trigonal Cd2SeTe(11-20) surface (space group P3m1, trigonal) (slab thickness = 4.4 Å) was studied in PET-OMat-S (machine-learned potential), where its γ_surf equals 0.2 J/m².

rutile O2V(100) surface (space group P4_2/mnm, tetragonal) (slab thickness = 6.9 Å) was studied in PET-OMAD-S (machine-learned potential), where its γ_surf equals 0.7 J/m².

Within DFT-PBEsol, orthorhombic AsGa2InP2(010) surface (space group Imm2, orthorhombic) (slab thickness = 8.0 Å) is found to have a γ_surf of 0.7 J/m².

When the (001) surface of MgO (Fm-3m) is measured, the surface energy is 1.2 J/m² (rock-salt, (001) face). Within PW91, MgO(001) surface (slab thickness = 10.5 Å) is found to have a γ_surf of 0.9 J/m².